Calculated properties

According to DFT (r2SCAN), an O atom (bonded to 3 In and 1 Zn; 4.00 Å from the defect) at an O vacancy with one H 2.2 Å away (charge -1; as H on metal; the missing O was bonded to 1 Ga and 2 Zn; the metals nearest to the vacant site are In at 1.6 Å, In at 1.8 Å, Ga at 2.5 Å, Zn at 2.6 Å and Zn at 3.2 Å) in amorphous oxide with a metal composition of In:Ga:Zn = 2:1:3 (remark: such values missed their lab check; a learned potential made the glass; the structure isn't a minimum in HSE06; metals trap two of the electrons, and in HSE06 such forms are almost never as stable as charge +1; includes a lasting rearrangement of the glass) has a NQCC C_Q for ¹⁷O of 3.93 MHz and an EFG asymmetry parameter η of 0.58.

According to PBE0-D3(BJ)/SMD//B3LYP-D4, the aqueous cleavage of the Si-C bond of Si(OH)3-CF3 (a cluster model of a low-k film, as made or after a plasma) by acid hydrolysis with H3O⁺ (3 further explicit waters, etchant at 1 mol/L, associative path) (remark: this method missed its lab check; probably too high, as the hydronium must stay beside the bond) has a G(reactant complex) − G(separated reactants) at 25 °C of 25.2 kJ mol⁻¹, a Gibbs free energy of the first transition state (Si-O bond formation and H transfer) relative to the separated reactants at 25 °C of 104.3 kJ mol⁻¹, a Gibbs free energy change for forming the intermediate adduct from the separated reactants at 25 °C of 87.7 kJ mol⁻¹, a relative Gibbs energy of TS2 at 25 °C (Si-C cleavage and 2 H transfers, separated reactants = 0) of 153.5 kJ mol⁻¹ and a Gibbs free energy of the product complex relative to the separated reactants at 25 °C of -71.0 kJ mol⁻¹.

At the RPBE at r2SCAN's lattice level, C at the As position (C(As)) in cubic boron arsenide (tetrahedral Td center with net charge -1) shows a mean bond length d_C–B from the defect C to its 4 nearest B atoms (64-atom host supercell, 1×1×1 k-mesh) of 1.723 Å.

According to hybrid DFT (HSE06), Ag at an interstitial site (Ag(i)) in α-aluminum oxide [R-3c, No. 167] (total magnetic moment 0 μB for q = +1 and 1 μB for q = 0) (remark: the same atoms are lower as another defect; one charge is never the lowest (negative U)) has a mass-weighted lattice relaxation ΔQ between the +1 and 0 charge states of 3.95 amu^½ Å and a largest single-atom relaxation between charge states +1 and 0 of 0.30 Å.

According to RPBE//rev-vdW-DF2, the transfer of one oxygen atom from HCOOH* to the surface, leaving CHOH*, on Ru(0001) initially covered with 1.3 Cp rings/nm² (periodic surface cell of 1.59 square nanometres) has an ETS − EIS, with the adsorbed reactant as initial state of 0.97 eV.

At the HSE06 on r2SCAN geometries level, interstitial O at the perfect basal screw dislocation in GaN [P63mc] (Burgers vector 1/3⟨11-20⟩, line along ⟨11-20⟩, core structure: shuffle set, in the middle of a six-membered ring, one defect per 12.7 Å of line) (remark: the same calculation in r2SCAN missed its lab check in Si; the core shifts or is rebuilt, so it depends on the defects' spacing) shows a defect–dislocation interaction energy, attraction counted as positive, Fermi energy 0.16 eV above the valence band edge of 2.54 eV and a defect–dislocation interaction energy, attraction counted as positive, Fermi energy 2.98 eV above the valence band edge of 3.47 eV.

According to optB88-vdW//rev-vdW-DF2, the reaction Sc(Me-amd)Cp2* → Sc(CH3NC(CH3)NCH2)Cp2* + H* on Al/Sc-terminated Al3Sc(111) precovered with 3.4 C2H5 per nm² (2.03 nm² cell, Me-amd: N,N'-dimethylacetamidinate) (remark: the same calculation in rev-vdW-DF2 missed its lab check on clean surfaces' barriers; it binds differently on the clean surface) has a ΔΔE_TS (covered − clean, each vs. gas phase) of 0.30 eV.

At the harmonic transition-state theory on RPBE//rev-vdW-DF2 level, cleavage of hydrogen from surface-bound COOH, with CO2 and H both staying adsorbed, on Ni2Al3(10-11) terminated by aluminum shows a log10 of the forward rate constant in s⁻¹ at 200 °C of 2.3, a log10 of the forward rate constant in s⁻¹ at 300 °C of 4.1, a log10 of the forward rate constant in s⁻¹ at 400 °C of 5.4 and a log10 of the reverse rate coefficient in s⁻¹ per surface site at 300 °C, for unit coverages of the reacting species of -2.7.